Calculated properties

Crystal	Case	Theory	Remark	Result
SiO2 on biaxially strained Si0.75Ge0.25(001) (in-plane lattice constant of Si)	Si dangling bond (backed by two Si and one Ge, a model of the Pb1 centre) near the interface, 1.0 Å into the Si0.75Ge0.25 from interface 1, total charge 0, reaction: Si• + HF → Si-F + H	r2SCAN	one path at one site in one model; an end point may not be fully relaxed; not checked against measurements	relative energy of the final state (zero: separated neutral dangling bond and HF gas molecule) 0.41 eV; reaction energy at infinite separation of reactants and products 0.49 eV
a Si dangling bond (backed by two C and one N) near the interface of nitrided SiO2 on 4H-SiC(11-20)	0.6 Å into the 4H-SiC from interface 1, total charge 0, reaction: Si• + HF → Si-F + H	r²SCAN+rVV10	one path at one site in one model; the products have a lower arrangement; not checked against measurements	relative energy of the final state (zero: separated neutral dangling bond and HF gas molecule) -0.62 eV
threefold-coordinated Ge atom with one dangling bond and three Ge neighbours, near the interface between GeO2 and Ge(001)	1.5 Å into the Ge from interface 2, total charge 0, reaction: Ge• + HF → Ge-F + H	r2SCAN	one path at one site in one model; the released atom ends up bonded, not free; not checked against measurements	relative energy of the final state (zero: separated neutral dangling bond and HF gas molecule) 0.45 eV; reaction energy at infinite separation of reactants and products 1.71 eV
near-interface Ge dangling bond (back bonds: 2 Ge, 1 O) in Al2O3 on Ge(001)	0.3 Å into the Ge from interface 2, the lower (001) face of Ge against Al2O3, total charge 0, reaction: Ge• + HF → Ge-F + H	RPBE	one path at one site in one model; the released atom ends up bonded, not free; not checked against measurements	relative energy of the final state (zero: separated neutral dangling bond and HF gas molecule) 0.48 eV; reaction energy at infinite separation of reactants and products 2.32 eV
N3≡Si• dangling bond near the Si3N4/GaN polar-face interfaces	5.1 Å into the amorphous Si3N4 from interface 2, the N face, (000-1), of GaN against Si3N4, total charge 0, reaction: Si• + HF → Si-F + H	HSE06	one path at one site in one model; not checked against measurements	relative energy of the final state (zero: separated neutral dangling bond and HF gas molecule) -0.33 eV; reaction energy at infinite separation of reactants and products -0.54 eV
near-interface Ge dangling bond (back bonds: 2 Ge, 1 O) in SiO2 on Ge(001)	0.6 Å into the Ge from interface 1, total charge 0, reaction: Ge• + HF → Ge-F + H	RPBE	one path at one site in one model; the released atom ends up bonded, not free; not checked against measurements	relative energy of the final state (zero: separated neutral dangling bond and HF gas molecule) 0.93 eV; reaction energy at infinite separation of reactants and products 1.48 eV
a Ga dangling bond (backed by three N) near the interface of SiO2 on the polar faces of Al0.25Ga0.75N	0.6 Å into the Al0.25Ga0.75N from interface 1, the metal face, (0001), of Al0.25Ga0.75N against SiO2, total charge 0, reaction: Ga• + HF → Ga-F + H	HISS	one path at one site in one model; the released atom ends up bonded, not free; an end point may not be fully relaxed; the path dips below its end; not checked against measurements	relative energy of the final state (zero: separated neutral dangling bond and HF gas molecule) -1.66 eV